Simulation summary

compound, symmetry, case, theory, remark, result
Cu2ZnSiS2Se2, "Fmm2, #42", at 6 GPa, SevenNet-l3i5 (machine-learned potential), -, cell volume per atom 18.6 Å³ per atom
Cu2Al, Fm-3m, -, r2SCAN meta-GGA, -, ρ 5.732 g/cm^3; mean distance to the closest neighbouring atom 2.438 Å; cell length a 5.631 Å; mean distance d_avg of the 4 nearest atoms from the Cu site 2.438 Å
Ge2F2IBr, Cc, -, r²SCAN+rVV10, -, ρ 4.526 g/cm^3; mean distance to the closest neighbouring atom 2.143 Å; cell length a 7.912 Å; unit cell dimension b 16.92 Å; cell length c 5.790 Å; angle β between the conventional lattice vectors a and c 132.4 deg
Sc2BaSnO6 (scandium barium tin oxide), "R3, #146", using the Sc2PbSnO6 cell parameters, r2SCAN meta-GGA, -, lowest optical phonon frequency at Γ (imaginary shown as negative) 113.9 1/cm; mean electronic dielectric constant ε_∞ 4.269; long-wavelength index of refraction (isotropic average) 2.066; refractive index difference n_e − n_o -0.069
ordered Ga0.5Al0.5As, "Pmn21, #31", -, PET-OMat-S (machine-learned potential), -, cell volume per atom 23.7 Å³ per atom
Mo-Zn-Al compound MoZnAl2, "I4/mmm, #139", -, GGA-PBEsol, -, average DOS within approximately ±0.2 eV of the Fermi level 0.095 states/eV per atom; Hill shear modulus 110.1 GPa; polycrystalline Young's modulus (Hill) 266.3 GPa; elastic stiffness constant C11 262.1 GPa; elastic stiffness constant C12 143.0 GPa; elastic stiffness constant C13 59.14 GPa
In2AlGaN3P, "Cm, #8", -, GGA-PBEsol, -, lowest optical phonon frequency at Γ (imaginary shown as negative) 61.46 1/cm
Y2IrCuC (yttrium iridium copper carbide), "P4/mmm, #123", -, HSE06 hybrid DFT, -, elastic stiffness constant C33 477.7 GPa; elastic stiffness constant C44 40.98 GPa; Poisson's ratio (Voigt–Reuss–Hill average) 0.269; isotropic aggregate V_P 5.188 km s⁻¹; isotropic aggregate V_S 2.916 km s⁻¹; Debye temperature from elastic constants 363.7 K
Ru-Pt compound RuPt2, "C2/m, #12", -, HSE06 hybrid DFT, -, average DOS within approximately ±0.4 eV of the Fermi level 0.847 states/eV per atom
Zr-In compound Zr8In, "I4/mmm, #139", -, HSE06 hybrid DFT, -, E_f -0.08 eV per atom
ordered GaAs0.4Sb0.6, "R-3m, #166", -, r2SCAN meta-GGA, without LO-TO splitting, top zone-centre optical mode 155 1/cm
Ga2STe2, "Imm2, #44", at 6 GPa, DFT-LDA, doubtful, mean electronic dielectric constant ε_∞ 10.58; long-wavelength index of refraction (isotropic average) 3.253
Al3As2P, "P3m1, #156", -, PET-OMat-S+D3(BJ) (machine-learned potential), without LO-TO splitting, top zone-centre optical mode 435 1/cm
ordered HgS0.2Se0.6Te0.2, "R3m, #160", -, PET-MAD-S 1.6 (machine-learned potential), -, cell volume per atom 30.1 Å³ per atom
RbCrSe2 (rubidium chromium selenide), "R3m, #160", -, r²SCAN+rVV10, -, magnetization M 0.75 Bohr magnetons per atom
Ti5Co, Cmmm, -, MACE-MPA-0 (machine-learned potential), -, E_f -0.13 eV per atom
LiAgAl2Se4 (lithium silver aluminum selenide), "I-42m, #121", -, DFT-LDA, doubtful: it includes the strain energy of another functional's geometry, E_f -0.79 eV per atom
ScGe2SbS5, Cm, -, MS2, doubtful: it includes the strain energy of another functional's geometry, E_f -0.73 eV per atom
Mg3Cd4S5Se2, R3m, -, DFT-LDA, doubtful: it includes the strain energy of another functional's geometry, E_f -0.95 eV per atom
K2NaGaI4, P2/m, -, PET-OMat-S (machine-learned potential), -, cell volume per atom 41.1 Å³ per atom
Ta-Nb-Ru-Pt compound Ta2NbRu6Pt3, "C2/m, #12", -, GGA-PBEsol, -, average DOS within approximately ±0.4 eV of the Fermi level 0.729 states/eV per atom; Hill shear modulus 177.1 GPa; polycrystalline Young's modulus (Hill) 445.6 GPa; highest Γ-point phonon frequency of the simulation cell 237.1 1/cm; excess enthalpy over a mechanical mixture of P4/mmm NbRu2Pt and P4/mmm TaRu2Pt -0.001 meV/atom; Poisson's ratio (Voigt–Reuss–Hill average) 0.258
Cu2TlAlS4 (copper thallium aluminum sulfide), "I-4, #82", -, evGW0@r²SCAN, -, calculated band gap 0.69 eV
La2GaZn2Ge (lanthanum gallium zinc germanide), "P-6m2, #187", -, r2SCAN meta-GGA, -, out-of-plane (c-axis) ρλ product 40.50 10⁻¹⁶ Ω m²
SrTlAlTeSe3, Aem2, -, PET-OMAD-S (machine-learned potential), -, E_f -0.89 eV per atom